Calculated properties

- Zn<sub>3</sub>(AsO<sub>4</sub>)<sub>2</sub> [P2<sub>1</sub>/c]: r²SCAN+rVV10 net magnetization 0.00 μB per atom
- Sr<sub>3</sub>MgSe<sub>4</sub> [P4/mmm]: r²SCAN+rVV10 net magnetization 0.00 μB per atom
- CsIrO<sub>4</sub> [I4<sub>1</sub>/a]: r²SCAN net magnetization 0.00 μB per atom
- CdGa<sub>4</sub>Sb<sub>4</sub>Se [Imm2]: HSE06+D3 net magnetization 0.00 μB per atom
- Ti<sub>6</sub>PtBi [Pm-3]: r²SCAN (remark: the magnetic order is undecided) net magnetization 0.00 μB per atom
- Ta<sub>2</sub>Pd<sub>5</sub>Pt<sub>5</sub> [C2/m]: r²SCAN net magnetization 0.00 μB per atom
- Ti<sub>4</sub>NiAg [P4/mmm]: GGA-PBEsol net magnetization 0.00 μB per atom
- KLuGe<sub>2</sub>O<sub>6</sub> [C2/c]: r²SCAN+rVV10 net magnetization 0.00 μB per atom
- Bi3TiNbO9 [P21]: r²SCAN net magnetization 0.00 μB per atom
- Ba7Ti6O19 [C2/m]: r²SCAN net magnetization 0.00 μB per atom
- BaAg<sub>3</sub>Zn<sub>2</sub> [Cmcm]: r²SCAN+rVV10 net magnetization 0.00 μB per atom
- Ti<sub>5</sub>Ge<sub>3</sub> [P6<sub>3</sub>/mcm]: r²SCAN net magnetization 0.00 μB per atom